Calculated properties

DFT (PBEsol) predicts that InAlP2 in P-6m2 has a volume of 22.1 Å³ per atom.
r2SCAN+SOC gives W<sub>2</sub>MoSi<sub>6</sub> in C2/m a volume of 13.4 Å³ per atom.